Calculations on a Co atom (bonded to 5 C and Co) of intact adsorbed dicobalt hexacarbonyl tert-butylacetylene on pristine NiSi(010) in the Pnma setting with b as the smallest lattice parameter (adsorbed at a surface density of 0.44 × 10¹⁴ per cm²) with r2SCAN+rVV10 (remark: the thin slab distorts; the surface is metastable, as it has a lower form; partly dissociated, with a bond stretched by over 18%; a bond of the surface opens) yield a smallest bond length d(Co–C) of 1.74 angstrom, a maximum bond distance r_max(Co–C) of 2.13 angstrom, a length of the Co–Co bond of 2.61 angstrom and a height above the topmost non-hydrogen atom of the adsorbate-free surface of 2.3 angstrom. Calculations on a Co atom (bonded to 7 C, and to Ga of the surface) of intact adsorbed CoCp(CO)2 on pristine GaN (101̄0) facet (adsorbed at a surface density of 1.01 × 10¹⁴ per cm²) with r2SCAN+rVV10 yield a smallest bond length d(Co–C) of 1.69 angstrom, a maximum bond distance r_max(Co–C) of 2.10 angstrom, a r(Co_ads–Ga_surf) of 2.44 angstrom and a height above the topmost non-hydrogen atom of the adsorbate-free surface of 2.4 angstrom. With r2SCAN+rVV10, we obtain for a Co atom (in C12H10Co2O6; bonded to 6 C and Co) of reacted dicobalt hexacarbonyl tert-butylacetylene (rearranged) on pristine monoclinic HfO₂(1̄11) (adsorbed at a surface density of 0.76 × 10¹⁴ per cm²) (remark: other products may be lower) a smallest bond length d(Co–C) of 1.74 angstrom, a maximum bond distance r_max(Co–C) of 2.19 angstrom, a length of the Co–Co bond of 2.44 angstrom and a height above the topmost non-hydrogen atom of the adsorbate-free surface of 3.0 angstrom. Calculations on a Co atom (bonded to 5 C and Co; one of 2 alike) of intact adsorbed dicobalt hexacarbonyl tert-butylacetylene on hydroxylated m-ZrO₂(1̄11) slab with 4.5 bridge-bonded OH per nm² of surface (adsorbed at a surface density of 0.75 × 10¹⁴ per cm²) with r2SCAN+rVV10 (remark: at best metastable, as a reacted form is lower) yield a smallest bond length d(Co–C) of 1.75 angstrom, a maximum bond distance r_max(Co–C) of 1.97 angstrom, a length of the Co–Co bond of 2.45 angstrom and a height above the topmost non-hydrogen atom of the adsorbate-free surface of 3.1 angstrom.